Calculated properties

a single Au adatom at a close-packed step of Pt(100) was studied in transition-state theory on RPBE with r²SCAN+rVV10's prefactor (remark: the same calculation in r2SCAN+rVV10 missed its lab check on barriers), where its step-down hop rate per path at 25 °C equals 62000 s⁻¹, its step-down hop rate per path at 100 °C equals 2e+06 s⁻¹, its step-down hop rate per path at 250 °C equals 1e+08 s⁻¹ and its step-down hop rate per path at 400 °C equals 9.4e+08 s⁻¹.
a single Ta adatom at a close-packed step of V(110) was studied in transition-state theory on RPBE with PBEsol's prefactor (remark: the same calculation in r2SCAN+rVV10 missed its lab check on barriers; the adatom is metastable, as it's lower once it enters or rearranges the surface), where its step-down hop rate per path at 25 °C equals 1.2e-15 s⁻¹, its step-down hop rate per path at 100 °C equals 3.4e-10 s⁻¹, its step-down hop rate per path at 250 °C equals 0.00055 s⁻¹ and its step-down hop rate per path at 400 °C equals 1.5 s⁻¹.
Within transition-state theory on RPBE, a stepped Ni(100) surface with a single Nb adatom at a close-packed step (remark: the same calculation in r2SCAN+rVV10 missed its lab check on barriers; the adatom is metastable, as it's lower once it enters or rearranges the surface) is found to have a step-down hop rate per path at 25 °C of 2e-16 s⁻¹, a step-down hop rate per path at 100 °C of 9.4e-11 s⁻¹, a step-down hop rate per path at 250 °C of 0.00028 s⁻¹ and a step-down hop rate per path at 400 °C of 1.1 s⁻¹.
one Pt adatom at the A step of Rh(111), the step with a square microfacet was studied in transition-state theory on RPBE with PBEsol's prefactor (remark: the same calculation in r2SCAN+rVV10 missed its lab check on barriers), where its step-down hop rate per path at 25 °C equals 28000 s⁻¹, its step-down hop rate per path at 100 °C equals 1e+06 s⁻¹, its step-down hop rate per path at 250 °C equals 5.9e+07 s⁻¹ and its step-down hop rate per path at 400 °C equals 5.6e+08 s⁻¹.